First-principles data

Compound & Symmetry & Case & Theory & Remark & Result \\
\hline
Fr6Te2SeS & P3, No. 143 & - & PET-MAD-S 1.6 (machine-learned potential) & - & volume 47.0 Å³/atom \\
CsBa2TlI6 & R3, No. 146 & - & r²SCAN & without LO-TO splitting & highest zone-center phonon frequency 102 cm-1 \\
Sn2Si3C4Ge & R3m, No. 160 & at 3 GPa & HSEsol & - & volume 13.9 Å³/atom \\
hR24-tungsten triboride & R-3m, No. 166 & - & HSE06 & - & density of states within about 0.2 eV of the Fermi level 0.083 states/eV per atom; shear modulus (Hill average) 263.5 GPa; Young's modulus (Hill average) 615.5 GPa; elastic constant C11 687.5 GPa; elastic constant C12 103.4 GPa; elastic constant C13 178.2 GPa \\